crystal  case  method  remark  quadrupole coupling constant C_Q of ¹¹⁵In [MHz]
amorphous multicomponent oxide with In, Ga and Zn cations in a mole ratio of 4:1:1  In atom (bonded to 5 O; 2.96 Å from the defect) at an O vacancy holding two H (charge 0; as two H on metals; the missing O was bonded to 2 In, 1 Ga and 1 Zn; nearest metals Ga at 2.0 Å, In at 2.4 Å, Zn at 2.4 Å, In at 2.5 Å and In at 3.2 Å)  HSE06 on r2SCAN geometries  such values missed their lab check, which had only other elements; a learned potential made the glass  68